Calculated properties

ordered SrBrCl₀.₅I₀.₅ in P3m1; DFT (LDA) (remark: doubtful: the cell and its end members may not have kept one structure); energy of mixing ΔE_mix (reference states: Sr₂Br₃I and Sr₂Cl₃I, both in space group P6̄m2): 8.208 meV/atom